crystal, symmetry, case, method, CO adsorption energy E_ads calculated within the random-phase approximation (RPA) [eV]
chalcopyrite CuAlTe2(1 1 0) slab, -, sites: 1, the study of adsorption in the RPA (on RPBE's orbitals and r²SCAN's structures), -0.46
ScHfCN(10-14) slab, R3m, -, "RPA, on RPBE's structures", -1.08
LaNi2Si(0001) slab, R-3m, -, "RPA, on RPBE's structures", -1.45
SmIr2B2(1 1 1) slab, Fddd, -, "RPA, on RPBE's structures", -1.68
CaNi3Al2(0 1 0) slab, Cmmm, sites: 2, "RPA, on RPBE's structures", -1.56
Ti6Ga2C(0001) slab, P-3m1, sites: 2, "RPA, on RPBE's structures", -2.26